Simulation summary

crystal  symmetry  case  theory  remark  E_form [eV]
TiMoAuAl  Pmmm  neutral Al on the Ti site (AlTi), 32 atoms per supercell, pure elements as reference  DFT-PBEsol  -  0.38
Sr4PdZn3  Pmm2  neutral vacancy on the Zn sublattice (VZn) (site 3 of 3), 32 atoms per supercell, pure elements as reference  DFT-r2SCAN  -  0.76
Sr2CaPd3Sb4  P-4m2  neutral Sb on the Pd site (SbPd) (5-fold site), 30 atoms per supercell, pure elements as reference  DFT-HSE06  doubtful: it includes the strain energy of another functional's geometry  2.36
Ti3Ir2Zn3  P-62m  neutral Zn on the Ti site (ZnTi), 24 atoms per supercell, pure elements as reference  DFT-PBEsol  -  1.17
NbW2Mo5  I4/mmm  neutral vacancy on the Mo sublattice (VMo) (next to 2 Mo, 2 Nb and 4 W), 32 atoms per supercell, pure elements as reference  DFT-HSE06  doubtful: it includes the strain energy of another functional's geometry  4.09
YTlSeTe  R3m  neutral vacancy on the Tl sublattice (VTl), 28 atoms per supercell, pure elements as reference  DFT-HSE06  doubtful: it includes the strain energy of another functional's geometry  1.35
ScZn2BiO6  R3  neutral vacancy on the Sc sublattice (VSc), 40 atoms per supercell, pure elements as reference  DFT-HSE06  doubtful: it includes the strain energy of another functional's geometry  15.69
AuCu5Ga2  I4/mmm  neutral Au on the Cu site (AuCu) (next to 2 Au, 6 Cu and 4 Ga), 32 atoms per supercell, pure elements as reference  DFT-r2SCAN  -  0.21
TaIrCoAl  P4mm  neutral Co on the Ta site (CoTa), 32 atoms per supercell, pure elements as reference  vdW-DF-cx  doubtful: it includes the strain energy of another functional's geometry  0.50
W3Ni2N  P4132  neutral N on the Ni site (NNi), 24 atoms per supercell, pure elements as reference  DFT-r2SCAN  -  3.43
PtSeTe  P3m1  neutral Se on the Pt site (SePt) (site 2 of 5), 45 atoms per supercell, pure elements as reference  PET-OMat-S (machine-learned potential)  doubtful: it includes the strain energy of another functional's geometry  1.90
Cs2PdH2  I4/mmm  neutral vacancy on the Cs sublattice (VCs), 25 atoms per supercell, pure elements as reference  MACE-MPA-0 (machine-learned potential)  -  0.89
BiSF  P63mc  neutral F vacancy, 24-atom cell, from the pure elements  DFT-PBEsol  doubtful  4.02
EuPt2Si2  Fmmm  neutral Si on the Pt site (SiPt), 30 atoms per supercell, pure elements as reference  DFT-HSE06  doubtful: it includes the strain energy of another functional's geometry  1.89
Co3Pt13  Amm2  neutral vacancy on the Pt sublattice (VPt) (site 2 of 7), 32-atom cell, Co-rich growth conditions  SevenNet-0 (machine-learned potential)  -  1.00
Nb2CrRuN2  P4mm  neutral Ru on the Cr site (RuCr), 24 atoms per supercell, pure elements as reference  DFT-HSE06  doubtful: it includes the strain energy of another functional's geometry  -0.35
Sc3PdCu8  P3m1  neutral vacancy on the Sc sublattice (VSc) (next to 12 Cu, 1 Pd and 3 Sc), 36 atoms per supercell, pure elements as reference  r2SCAN+SOC  doubtful: it includes the strain energy of another functional's geometry  2.43
SrMg4Zn  Pmma  neutral Mg on the Sr site (MgSr), 48 atoms per supercell, pure elements as reference  DFT-r2SCAN  -  1.15
BaCuAs  P213  neutral O interstitial (O_i), 24 atoms per supercell, pure elements as reference  r2SCAN+D4  doubtful: it includes the strain energy of another functional's geometry  -2.63
ZrTa2WC4  I-4m2  neutral vacancy on the Zr sublattice (VZr), 32 atoms per supercell, pure elements as reference  PET-OMat-S (machine-learned potential)  -  4.27
ordered In0.5Ga0.375Al0.125Se  P-42m  neutral vacancy on the Se sublattice (VSe) (next to 2 Ga), 32 atoms per supercell, pure elements as reference  DFT (LDA)  doubtful: it includes the strain energy of another functional's geometry  2.14
BaSnO3  P4/mmm  neutral O vacancy (site 2 of 2), under -3% of biaxial strain in the (001) plane, 30-atom cell, from the pure elements  MACE-MPA-0 (machine-learned potential)  -  4.33
yavapaiite-type BaZrP2O8  -  neutral vacancy on the O sublattice (VO) (site 1 of 3), 36 atoms per supercell, pure elements as reference  BLYP  doubtful: it includes the strain energy of another functional's geometry  4.40
PbFCl-type cerium oxychloride  P4/nmm  neutral Li interstitial (Li_i), 24 atoms per supercell, pure elements as reference  SevenNet-0 (machine-learned potential)  -  1.25